Computed values

compound, symmetry, system, theory, remark, mass per unit volume [g/cm3], average nearest-neighbour interatomic distance [Å], minimum distance from Si to its nearest neighbors [Å], d_max from Si to its first coordination shell [Å], average lateral strain [%], measured
Cr3Si, Fm-3m, +0.8% uniaxial strain along [001], r2SCAN, doubtful, 6.315, 2.505, 2.505, 2.505, -0.203, "unstrained Cr3Si (A15, Pm-3n): density 6.52 g/cm³ (pycnometric)"